Calculated properties

Formula & Symmetry & Theory & Result \\
\hline
potassium americium fluoride (KAm2F8) & C2/m, #12 & r2SCAN & partial DOS of Am 6d states at EF per eV and Am atom 0.010; partial DOS of Am 5f states at EF per eV and Am atom 3.87; partial DOS of F 2p states at EF per eV and F atom 0.094 \\
Li4SrCaSi2O8 & Pbcm & r2SCAN & ΔEf -2.91 eV per atom \\